DFT results

crystal & space group & case & functional & remark & result \\
\hline
alpha-quartz silica & P3221 & substitutional chromium impurity at the silicon site, charge +1, spin 1/2, about C2 symmetry, nucleus: Si with 4 O at 1.59 to 1.69 Å, 3.15 Å from the atom with the most spin, mean of 2 alike & DFT-HSE06 & the isotropic part lacks core polarization & ²⁹Si principal hyperfine coupling constant (smallest in magnitude) -10.0 MHz; median-magnitude eigenvalue of A(²⁹Si) -10.3 MHz; largest-magnitude principal component of A(²⁹Si) -13.6 MHz \\
ruthenium & P63/mmc & O–O interstitial–interstitial complex, 96-site supercell, O–O distance 2.15 Å, 2 shared host neighbors, each O coordinated by 4 Ru & DFT-r2SCAN & - & relaxation volume change ΔV_rel on pairing -0.4 Å3; maximum host-atom displacement 0.34 angstrom; net Bader charge of oxygen -0.95 e; nearest O–Ru separation 1.87 angstrom \\